Computed values

Crystal	Symmetry	Method	Result	expt.
monoclinic C1 O3 Pb1	#11	r2SCAN+rVV10	density 6.56 g/cm³; energy above competing phases 31 meV/atom; cohesive energy 5.37 eV/atom	C1 O3 Pb1 (Pnma): cohesive energy 2358.3 kJ/mol (standard enthalpy of atomisation at 298 K); C1 O3 Pb1 (cerussite, aragonite type, Pnma): density 6.55 g/cm³ (specific gravity)
monoclinic Cr1 Ge2 Li1 O6	#15	r²SCAN	density 4.73 g/cm³; energy above competing phases 30 meV/atom; cohesive energy 5.04 eV/atom	-
monoclinic Au1 Pd1 Rb1 S2	#12	r2SCAN+rVV10	density 6.12 g/cm³; energy above competing phases -9 meV/atom; cohesive energy 3.76 eV/atom	-
cubic Cl6 K1 Mn4 P1	#216	r2SCAN+U	density 2.31 g/cm³	-
monoclinic Fe8 O16 Si3	#8	r2SCAN+U	density 4.57 g/cm³; energy above competing phases 64 meV/atom	-
cubic Co2 Sc1 Sn1	#225	GGA-PBE	density 7.81 g/cm³; energy above competing phases -28 meV/atom; cohesive energy 4.72 eV/atom; states at Fermi level 0.37 per eV per atom	-
hexagonal Co1 O3 Sr1	#194	r2SCAN+U	density 5.43 g/cm³	Co1 O3 Sr1 (perovskite, Pm-3m): density 5.605 g/cm³ (from unit-cell volume)
ZnIn2S4	P63mc	GGA-PBE	density 4.16 g/cm³; energy above competing phases 62 meV/atom; cohesive energy 3.15 eV/atom	ZnIn2S4 ((III)a layered polytype, R3m): density 4.42 g/cm³
orthorhombic Mn3 O4	#55	r2SCAN+U	density 5.29 g/cm³; energy above competing phases 78 meV/atom	Mn3 O4 (α, I41/amd): density 4.72 g/cm³
rhombohedral Al7 Ir2 Pt2 Rh2	#166	r²SCAN	density 10.45 g/cm³; energy above competing phases 14 meV/atom; cohesive energy 5.83 eV/atom; states at Fermi level 0.28 per eV per atom	-
fluorite-type MnF2	-	GGA-PBE	density 4.32 g/cm³; energy above competing phases 70 meV/atom; cohesive energy 4.34 eV/atom	MnF2 (P42/mnm): density 3.98 g/cm³ (given as specific gravity), cohesive energy 4.44 eV per atom (heats of formation)
hexagonal B13 Re2 Ru5	#187	r²SCAN	density 9.35 g/cm³; energy above competing phases 0 meV/atom; cohesive energy 6.73 eV/atom; states at Fermi level 0.22 per eV per atom	-